Si2N2O [Cmc21], O on N's site, net spin 0 μB at charge +1 and 1 μB at charge 0
functional: DD-r2SCAN + one-dimensional multiphonon theory with HSE06 coupling
remark: one charge is never the lowest (negative U); one vibration describes it poorly; from an extrapolated curve; other routes probably dominate; such values missed their lab check badly, and real capture can be far faster
direct nonradiative multiphonon electron capture cross section at T = 300 K, initial charge state +1: 3.5e-14 cm²

amorphous SiO2 with 4.1 OH per nm², band of the bend of CH bonded to two C and Hf (the 5th highest in wavenumber of 6 such; 2 modes per cell) at the reacting site after the step O-H* + (O)2Hf(C5H5)(NMe2)* → (O)3Hf(C5H5)* + HNMe2 (earlier: HfCp(NMe2)3 binds at O-H and loses NMe2 as HNMe2, then the grafted group loses NMe2 as HNMe2 to another O-H), 1.5 nm² cell
functional: r2SCAN+rVV10
remark: not checked against measurements; one small patch, and a learned potential made the glass; the product may have lower forms
IR intensity per cell with the field normal to the surface: 13 km/mol

the transition state of the gas-phase ligand exchange PtF6 + SiH2I2 → PtF5I + SiH2FI, triplet path, step 2 of 2
functional: ωB97X-D3(BJ)
distance between the Pt and F atoms whose bond is broken in the reaction: 2.52 Å
Mayer bond order of the Pt–F bond broken in the reaction: 0.09
distance between the Si and I atoms whose bond is broken in the reaction: 4.52 Å
Mayer bond order of the Si–I bond broken in the reaction: 0.00
Pt–I distance (bond formed in the reaction): 2.80 Å
Pt-I Mayer bond order (bond formed by the reaction): 0.45

monoclinic zirconium(IV) oxide, Tc at the Zr position (TcZr), net spin 2 μB at charge -3 and 1 μB at charge -4, in a metastable form at charge -3
functional: r²SCAN
remark: one charge is never the lowest (negative U); one vibration describes it poorly; from an extrapolated curve; such values missed their lab check
Huang–Rhys factor in charge state -4, starting from the geometry of charge state -3: 50